{"compound": "ZnAl2SiN4", "space_group": "Pmn21", "system": "(110) surface", "method": "DD-RSH-CAM, as a correction to r2SCAN", "ionisation energy by DD-RSH-CAM [eV]": 7.09, "electron affinity by DD-RSH-CAM [eV]": 1.07}
{"compound": "Fr2O (francium oxide)", "space_group": "R-3m", "system": "(0001) surface plane", "method": "DD-RSH-CAM, as a correction to r2SCAN+rVV10", "ionisation energy by DD-RSH-CAM [eV]": 3.09, "electron affinity by DD-RSH-CAM [eV]": 0.44}
{"compound": "(101) Rb3LuH6 surface", "space_group": "P2_1/c", "method": "DD-RSH-CAM, as a correction to r2SCAN", "remark": "about 1.0 eV more on a face of like energy", "ionisation energy by DD-RSH-CAM [eV]": 5.74, "electron affinity by DD-RSH-CAM [eV]": -0.28}
{"compound": "(110) CuMgBeInTe4 surface", "space_group": "I-4", "method": "DD-RSH-CAM, as a correction to r2SCAN+rVV10", "ionisation energy by DD-RSH-CAM [eV]": 5.77, "electron affinity by DD-RSH-CAM [eV]": 3.47}